Computed values

## AgBiMoO5 [C2/c]
DFT-r2SCAN results
hull distance: 148 meV per atom
E_coh: 4.53 eV/atom
density ρ: 5.44 g/cc
E_form (SOC): -1.343 eV/atom

## C3H8MgN2O6 [P212121]
r2SCAN+rVV10 results
hull distance: 172 meV per atom
E_coh: 4.47 eV/atom
density ρ: 1.62 g/cc

## Ca2MgSe3 [Immm]
DFT-r2SCAN results
hull distance: 35 meV per atom
E_coh: 4.25 eV/atom
density ρ: 3.89 g/cc

## RbTlGeOS2 [C2/m]
r2SCAN+rVV10 results
hull distance: 26 meV per atom
E_coh: 3.83 eV/atom
density ρ: 4.78 g/cc
E_form (SOC): -1.096 eV/atom